Crystal & Symmetry & System & Functional & Remark & Result & measured \\
\hline
NaLiS & P42/mmc & - & PET-MAD-S 1.6 (machine-learned potential) & - & lowest optical phonon at the zone centre (negative if imaginary) 106.4 cm⁻¹ & - \\
Tl2Se & P-3m1 & on the lattice of In2Se & HSE03 & - & lowest optical phonon at the zone centre (negative if imaginary) 65.00 cm⁻¹ & - \\
Cu$_{5}$InSb & P4/mmm, #123 & - & PET-OMat-S (machine-learned potential) & - & lowest optical phonon at the zone centre (negative if imaginary) 72.76 cm⁻¹ & - \\
SnS$_{2}$ & R-3m, #166 & lattice parameters set to ZrS$_{2}$ values & r2SCAN+rVV10 & - & lowest optical phonon at the zone centre (negative if imaginary) 200.6 cm⁻¹ & - \\
SiCl3 & R-3 & at 8 GPa & LDA & - & lowest optical phonon at the zone centre (negative if imaginary) 72.53 cm⁻¹ & - \\
AgMgSn & I4mm, #107 & - & PET-MAD-S 1.6 (machine-learned potential) & - & lowest optical phonon at the zone centre (negative if imaginary) 56.61 cm⁻¹ & - \\
BaTiN2 & P4/nmm & - & HISS & - & lowest optical phonon at the zone centre (negative if imaginary) 84.38 cm⁻¹ & - \\
CsKIn$_{2}$Pb$_{2}$ & P4mm, #99 & +2.25% shear deformation between [100] and [001] & MACE-MPA-0 (machine-learned potential) & - & lowest optical phonon at the zone centre (negative if imaginary) 36.68 cm⁻¹ & - \\
H4SnP2F2 & C2/m & -2% biaxial strain in the (001) plane & r2SCAN+D3(BJ) & - & lowest optical phonon at the zone centre (negative if imaginary) 62.17 cm⁻¹ & - \\
HfP$_{2}$ & P6/mmm, #191 & - & PET-OMAD-S (machine-learned potential) & - & lowest optical phonon at the zone centre (negative if imaginary) 75.06 cm⁻¹ & - \\
Fe$_{2}$PbO$_{4}$ spinel & - & - & HSE06 & not the ground state & lowest optical phonon at the zone centre (negative if imaginary) 96.93 cm⁻¹ & - \\
CdPb$_{3}$Sn$_{2}$Se$_{6}$ & Pm, #6 & P = 3 GPa & PET-OMat-S (machine-learned potential) & - & lowest optical phonon at the zone centre (negative if imaginary) 24.79 cm⁻¹ & - \\
CaF$_{2}$ & Fm-3m, #225 & uniaxially strained by +0.75% along [110] & r²SCAN & - & lowest optical phonon at the zone centre (negative if imaginary) 254.8 cm⁻¹; mean lattice thermal conductivity at 300 K 10.50 W/(m K); mean lattice thermal conductivity at 300 K with a single isotope of each element 10.56 W/(m K) & unstrained CaF2 (fluorite, Fm-3m): thermal conductivity 10 W/(m K) (273 K) \\
V$_{6}$WMo & Amm2, #38 & - & PBEsol & - & lowest optical phonon at the zone centre (negative if imaginary) 152.9 cm⁻¹; electron-phonon coupling constant λ 0.704; electrons' mean free path at 300 K 3.302 nm & - \\
Au$_{2}$Ga & P6$_{3}$/mmc, #194 & - & PBEsol & - & lowest optical phonon at the zone centre (negative if imaginary) 58.77 cm⁻¹ & - \\
Ag2CuAl3 & Cmmm & on the lattice of Ru2CuAl3 & PBEsol & - & lowest optical phonon at the zone centre (negative if imaginary) 30.38 cm⁻¹ & - \\
SiGeN$_{2}$O & P1, #1 & under biaxial strain of +0.75% in the (001) plane & PET-OMat-S (machine-learned potential) & - & lowest optical phonon at the zone centre (negative if imaginary) 147.7 cm⁻¹ & - \\
WTiRu$_{2}$C$_{4}$ & Pmm2, #25 & - & SevenNet-0 (machine-learned potential) & - & lowest optical phonon at the zone centre (negative if imaginary) -64.72 cm⁻¹ & - \\
Ga$_{2}$Al$_{2}$N$_{3}$P & Cmm2, #35 & - & PBEsol & - & lowest optical phonon at the zone centre (negative if imaginary) 147.7 cm⁻¹ & - \\
TaWMo$_{4}$ & Cmmm, #65 & under biaxial strain of -1% in the (010) plane & EAM (force field) & - & lowest optical phonon at the zone centre (negative if imaginary) 134.8 cm⁻¹ & - \\
RbLiS & F-43m, #216 & - & LDA & - & lowest optical phonon at the zone centre (negative if imaginary) 155.7 cm⁻¹ & - \\
Cs$_{2}$HfBr$_{6}$ & P-3m1, #164 & - & r²SCAN & - & lowest optical phonon at the zone centre (negative if imaginary) 35.93 cm⁻¹; mean electronic relative permittivity 3.209; long-wavelength refractive index (mean over directions) 1.792; birefringence (extraordinary less ordinary index) -0.028 & - \\
Ba$_{2}$TeCl$_{2}$ & P-3m1, #164 & - & LDA & - & lowest optical phonon at the zone centre (negative if imaginary) 69.13 cm⁻¹ & - \\
CsCuS & Cmcm & +2.4% uniaxial strain along [010] & PBEsol & - & lowest optical phonon at the zone centre (negative if imaginary) 35.07 cm⁻¹; mean electronic relative permittivity 4.391; long-wavelength refractive index (mean over directions) 2.095 & - \\
Ti$_{2}$ZnAl & P4/mmm, #123 & - & PBEsol & - & lowest optical phonon at the zone centre (negative if imaginary) 158.5 cm⁻¹; resistivity from phonons at 300 K (in the basal plane) 21.02 μΩ cm; resistivity from phonons at 300 K (along c) 53.82 μΩ cm; electron-phonon coupling constant λ 0.381; electrons' mean free path at 300 K 4.535 nm & - \\
ZnNa$_{2}$GeS$_{3}$Te & Cm & on the lattice of Ag2ZnGeS3Te & SevenNet-0 (machine-learned potential) & - & lowest optical phonon at the zone centre (negative if imaginary) 21.41 cm⁻¹ & - \\
MoPt$_{2}$Co & P4/mmm, #123 & - & SevenNet-l3i5 (machine-learned potential) & - & lowest optical phonon at the zone centre (negative if imaginary) 85.15 cm⁻¹ & - \\
RbZnAlBr6 & P312 & - & HSE06 & - & lowest optical phonon at the zone centre (negative if imaginary) 45.56 cm⁻¹ & - \\
AlHf$_{4}$N$_{4}$ & I4/m, #87 & - & PBEsol & - & lowest optical phonon at the zone centre (negative if imaginary) 126.8 cm⁻¹ & - \\
ZrV$_{2}$N & P4/nmm, #129 & - & HSE06 & - & lowest optical phonon at the zone centre (negative if imaginary) -99.41 cm⁻¹ & - \\
HfTi$_{4}$S$_{10}$ & C2/m, #12 & - & r2SCAN+rVV10 & - & lowest optical phonon at the zone centre (negative if imaginary) -42.39 cm⁻¹ & - \\
TlGaSSe & P6$_{3}$mc, #186 & (0001) plane strained biaxially by +3.6%, remaining dimensions unchanged & r2SCAN+D3(BJ) & - & lowest optical phonon at the zone centre (negative if imaginary) 14.64 cm⁻¹ & - \\